Simulation summary

RbVF3 in Pm-3m was studied in r2SCAN, where its formation energy equals -3.1 eV atom⁻¹.

SrHfP<sub>2</sub>O<sub>8</sub> in P-3 was studied in SevenNet-l3i5 (machine-learned potential), where its formation energy equals -2.9 eV atom⁻¹.